First-principles data

r²SCAN run on La12Ni23Rh36Be (P-6m2) finished: ΔE_f = -0.37 eV atom⁻¹
r²SCAN run on melilite-type Ge2MnOS6Sr2 finished: ΔE_f = -1.47 eV atom⁻¹